Calculated properties

Compound & Space group & System & Method & Remark & Result \\
\hline
cubic ordered Mg0.75Cd0.25Te & No. 215 & B-for-Te substitution, ordered alloy, under the most favorable growth conditions for the defect, Δμ_B = -0.04 eV and Δμ_Te = -1.03 eV relative to the elemental phases & r²SCAN+rVV10 with HSE06 band edges & an unsure finite-size correction; not checked against measurements & formation energy (charge +4, Fermi level at VBM) 3.13 eV; formation energy (charge -3, Fermi level at VBM) 11.89 eV \\
cubic ordered In0.25Al0.75As & No. 215 & Ti-for-In substitution, ordered alloy, under the most favorable growth conditions for the defect, Δμ_Ti = -1.36 eV and Δμ_In = 0 eV relative to the elemental phases & r²SCAN with HSE06 band edges & not checked against measurements & formation energy (charge +1, Fermi level at VBM) 0.74 eV; formation energy (charge 0, Fermi level at VBM) 1.66 eV; formation energy (charge -1, Fermi level at VBM) 3.32 eV; defect formation energy E^f for a mid-gap Fermi level 1.66 eV \\
paraguanajuatite (bismuth selenide) & - & Zn in an interstitial position, growth conditions chosen to minimise the dopant's formation energy, Zn chemical potential -0.93 eV referenced to the element & r²SCAN+rVV10 with HSE06 band edges & a lower state may be missing; not checked against measurements & formation energy (charge +2, Fermi level at VBM) -0.55 eV; defect formation energy E^f for a mid-gap Fermi level 0.26 eV \\
luzonite Ga3AlAs4 & P-43m & Au on Al's site, an ordered alloy, in the growth that favours it most, with chemical potentials relative to the elements of 0 eV for Au and -1.17 eV for Al & r²SCAN with HSE06 band edges & not converged with the cell's size; a lower state may be missing; not checked against measurements & formation energy (charge 0, Fermi level at VBM) 1.74 eV \\
cubic ordered AlSb0.75As0.25 & No. 215 & Pt-for-Al substitution, ordered alloy, under the most favorable growth conditions for the defect, Δμ_Pt = -1.91 eV and Δμ_Al = -0.48 eV relative to the elemental phases & r²SCAN+rVV10 with HSE06 band edges & the defect may not keep this charge in a larger cell; not checked against measurements & formation energy (charge +2, Fermi level at VBM) 3.13 eV \\
stibnite antimony trisulfide & No. 62 & F in an interstitial position, growth conditions chosen to minimise the dopant's formation energy, F chemical potential -3.09 eV referenced to the element & r²SCAN+rVV10 with HSE06 band edges & a lower state may be missing; not checked against measurements & formation energy (charge +4, Fermi level at VBM) -0.77 eV; formation energy (charge +2, Fermi level at VBM) 0.02 eV; formation energy (charge +1, Fermi level at VBM) 0.31 eV; formation energy (charge -1, Fermi level at VBM) 1.34 eV; defect formation energy E^f for a mid-gap Fermi level 0.43 eV \\
tetragonal PbTiO3 & P4mm & Ag on Pb's site, in the growth that favours it most, with chemical potentials relative to the elements of 0 eV for Ag and -1.59 eV for Pb & r²SCAN with HSE06 band edges + a polaron self-interaction correction & not checked against measurements & formation energy (charge 0, Fermi level at VBM) 1.47 eV \\
cristobalite-like GeSe2 & I-42d & Au on Ge's site, with the pure elements as reservoirs & HSE06 & not checked against measurements & formation energy (charge -3, Fermi level at VBM) 7.54 eV \\